Calculated properties

At the PBEsol level, the band of the antisymmetric Si-O stretch of O bonded to C and Si (mixed with the O-C stretch of CH3 bonded to O; one mode per cell) at the reacting site after the step O-H* + SiPh(OMe)3 → O-SiPh(OMe)2* + MeOH on α-cristobalite SiO2(101) with 4.9 single silanols per nm² (1.6 nm² cell) (remark: another conformer than in r2SCAN+rVV10; the product may have lower forms) shows a mean bond length ⟨r⟩ of the stretching bonds of 1.651 Å.